Computed values

a wurtzite Al$_{0.86}$Sc$_{0.14}$N(0001) thin film sandwiched between MoSi$_{2}$(110) electrodes under short-circuit conditions (8 cation planes thick, ordered alloy with zigzag chains of the rarer cation, tetragonal MoSi2 strained to fit the film, abrupt single-domain model, at the interface that the polarization points away from) was studied in r²SCAN+rVV10 (remark: not checked against measurements; the electrode is strained by up to 7.5%; an electrode reconstructed), where its areal number density of film Sc to electrode Mo contacts equals 3.3 per nm², its shortest Sc(film)–Mo(electrode) distance equals 3.46 Å and its ⟨d⟩ of Sc(film)–Mo(electrode) contacts equals 3.55 Å.